As measured, KF (Fm-3m) has an electronic permittivity of 1.85 (square of refractive index) and a refractive index of 1.361 (NaCl type, at 589 nm, 291 K). We ran HSE on B1 KF and found that its high-frequency dielectric constant ε∞ is 1.89, its n is 1.37, its Δn is 0.000, its sub-bandgap reflectance is 0.025 and its electronic polarisability is 2.05 Å³ per formula unit.
We ran HSE on SrMn(CO₃)₂ (R3̄, rhombohedral) and found that its high-frequency dielectric constant ε∞ is 2.73, its n is 1.65, its Δn is 0.186, its sub-bandgap reflectance is 0.061 and its electronic polarisability is 10.6 Å³ per formula unit.